First-principles data

* Si0.5Ge0.5(100)-(2×1), with one H on each dimer atom, surface Si atom (bonded to Si and 2 Ge, and to Si of the adsorbate; level with the adsorbate-free surface's top heavy atom) beside the adsorbed product of the step Si-H* + SiH(NMe2)3 → Si-SiH(NMe2)2* + HNMe2, coverage 0.82 per nm²: r2SCAN+rVV10 (remark: one random arrangement of the alloy; the product may have lower forms) bond length Si-Si 2.37 Å, shortest bond length Si-Ge 2.40 Å, longest bond length Si-Ge 2.46 Å, bond length Si-Si (to the adsorbate) 2.35 Å